VSiTe in P4/nmm, No. 129, I incorporated on the Te sublattice (I(Te)), sublattice concentration 1/8 by LDA -> density of electronic states g(E) within roughly 0.4 eV on either side of the Fermi level 0.643 states/eV per atom
ZrRhPdAl in I-4m2, No. 119, neutral Zr on the Rh site (Zr(Rh)), calculated in a cell of 32 atoms by PBEsol (remark: doubtful: the average over energy may be far from the value at the Fermi level itself, and can even change the other way) -> density of electronic states g(E) within roughly 0.4 eV on either side of the Fermi level 0.553 states/eV per atom
PdPt3Ge2 in Pmc21, No. 26, neutral Pd on the Ge site (Pd(Ge)) (next to 4 Pd and 5 Pt), calculated in a cell of 24 atoms by HSE06 -> density of electronic states g(E) within roughly 0.4 eV on either side of the Fermi level 0.316 states/eV per atom
Mg14ZrAl in Amm2, No. 38 by LDA -> density of electronic states g(E) within roughly 0.4 eV on either side of the Fermi level 0.478 states/eV per atom
Zr2Co12P7 in P-6 by PBEsol -> density of electronic states g(E) within roughly 0.4 eV on either side of the Fermi level 0.757 states/eV per atom, largest local magnetic moment (spin contribution) 0.671 μ_B
4Hb-TaS2 in P63/mmc, No. 194 by PBEsol -> density of electronic states g(E) within roughly 0.4 eV on either side of the Fermi level 0.515 states/eV per atom
La2Au4Ga3Si in P-4m2, No. 115, neutral interstitial N atom (N(i)), calculated in a cell of 30 atoms by r2SCAN+SOC -> density of electronic states g(E) within roughly 0.4 eV on either side of the Fermi level 0.419 states/eV per atom
Co4NiCu in R3, neutral Ni-on-Co antisite (next to 8 Co, 2 Cu and 2 Ni), 24-atom cell by PBEsol -> density of electronic states g(E) within roughly 0.4 eV on either side of the Fermi level 1.049 states/eV per atom, DOS spin polarization near EF -64.21 %, total magnetization of the cell 27.57 μ_B, largest local magnetic moment (spin contribution) 1.685 μ_B
Sr5Ga5Bi in P-6m2, neutral Sr vacancy (5-fold site), 33-atom cell by r²SCAN -> density of electronic states g(E) within roughly 0.4 eV on either side of the Fermi level 0.316 states/eV per atom
V2Fe3Ge in P63/mmc, No. 194 by r²SCAN -> density of electronic states g(E) within roughly 0.4 eV on either side of the Fermi level 0.762 states/eV per atom, DOS spin polarization near EF 38.94 %, largest local magnetic moment (spin contribution) 2.148 μ_B
Au in Fm-3m, No. 225, Zr at a substitutional site (Zr(Au)), sublattice concentration 1/27 by LDA -> density of electronic states g(E) within roughly 0.4 eV on either side of the Fermi level 0.396 states/eV per atom
BaSrSnGe in C2, No. 5 by PBEsol -> density of electronic states g(E) within roughly 0.4 eV on either side of the Fermi level 0.439 states/eV per atom
ZrAu in P4/nmm, No. 129 by HSE06 -> density of electronic states g(E) within roughly 0.4 eV on either side of the Fermi level 0.424 states/eV per atom
MnAl5 in P21/m, Sn substituting for Al (site 4 of 4), 1 in 30 by r2SCAN+SOC -> density of electronic states g(E) within roughly 0.4 eV on either side of the Fermi level 0.454 states/eV per atom
Sc3Ir2CoSn3 in P-62m, No. 189, Zr incorporated on the Sc sublattice (Zr(Sc)), sublattice concentration 1/9 by r²SCAN -> density of electronic states g(E) within roughly 0.4 eV on either side of the Fermi level 0.329 states/eV per atom, DOS spin polarization near EF -13.65 %, total magnetization of the cell 1.815 μ_B, largest local magnetic moment (spin contribution) 0.829 μ_B
SrPd2SnAs in Cmme, No. 67, Pb incorporated on the As sublattice (Pb(As)), sublattice concentration 1/6 by AM05 -> density of electronic states g(E) within roughly 0.4 eV on either side of the Fermi level 0.491 states/eV per atom
Mo3CAs in Cmcm, No. 63 by r²SCAN -> density of electronic states g(E) within roughly 0.4 eV on either side of the Fermi level 0.698 states/eV per atom
La2YRh4Sb3 in P-4m2, No. 115, neutral interstitial O atom (O(i)), calculated in a cell of 30 atoms by PBEsol -> density of electronic states g(E) within roughly 0.4 eV on either side of the Fermi level 0.648 states/eV per atom
Zr5Ga2Sb in Fmmm, No. 69, neutral Ga monovacancy (V(Ga)), calculated in a cell of 32 atoms by PBEsol -> density of electronic states g(E) within roughly 0.4 eV on either side of the Fermi level 1.075 states/eV per atom
Zr4PtCu in P4/mmm, No. 123, Au incorporated on the Pt sublattice (Au(Pt)), sublattice concentration 1/4 by SG4 -> density of electronic states g(E) within roughly 0.4 eV on either side of the Fermi level 0.726 states/eV per atom
Ti2MoC2Si in P3m1, No. 156, Ge incorporated on the Si sublattice (Ge(Si)) (6-fold site), sublattice concentration 1/8 by r²SCAN -> density of electronic states g(E) within roughly 0.4 eV on either side of the Fermi level 0.392 states/eV per atom
Mg5Rh4Pt in P4/mmm, Zn substituting for Pt, 1 in 4 by SOGGA -> density of electronic states g(E) within roughly 0.4 eV on either side of the Fermi level 0.608 states/eV per atom
RhNi3Pt in Cm by PBEsol (remark: doubtful: the average over energy may be far from the value at the Fermi level itself, and can even change the other way) -> density of electronic states g(E) within roughly 0.4 eV on either side of the Fermi level 1.567 states/eV per atom
VPt3 in Pm-3m, No. 221 by AM05 -> density of electronic states g(E) within roughly 0.4 eV on either side of the Fermi level 1.034 states/eV per atom, DOS spin polarization near EF 65.52 %, largest local magnetic moment (spin contribution) 1.366 μ_B; vs experiment: VPt3 (phase not stated): ordered moment = 1 μB (for V, 1.7 K, atomically ordered)